According to PBEsol ΔSCF on r²SCAN geometries, the Ge_N defect in β-trisilicon tetranitride (charge +1, on the N site with 3 Si at 1.73 Å, atom: N with 3 Si at 1.85 Å and 1 Ge at 2.16 Å, 2.2 Å from the defect) (remark: such values missed their lab check) has a N 1s binding energy shift with respect to the corresponding site in the pristine bulk of 1.73 eV and a ΔEB(N 1s) relative to the perfect-crystal N site average of 1.44 eV.